Simulation summary

formula & symmetry & system & method & result \\
\hline
hexagonal InS & P6$_{3}$/mmc & sheet, 2 layers & r²SCAN+D3(BJ) & average nearest-neighbour interatomic distance 2.521 Å; out-of-plane distance between the outermost atoms 13.31 Å; mean interlayer spacing ⟨d⟩ 8.180 Å \\
(010) orthorhombic PtPd$_{5}$Si$_{3}$ surface & Amm2 & 16.7 Å film & DFT (r2SCAN) & average nearest-neighbour interatomic distance 2.421 Å; slab thickness between the outermost nuclei 15.13 Å; minimum distance between any two atoms 2.335 Å \\
(100) monoclinic In$_{6}$Sn surface & C2/m & 11.2 Å film & DFT (PBEsol) & average nearest-neighbour interatomic distance 3.173 Å; slab thickness between the outermost nuclei 9.392 Å; minimum distance between any two atoms 3.120 Å \\
(101) CuAl2-type Fe$_{2}$B surface & - & 8.0 Å film & DFT (PBEsol) & average nearest-neighbour interatomic distance 2.071 Å; slab thickness between the outermost nuclei 6.821 Å; minimum distance between any two atoms 1.993 Å \\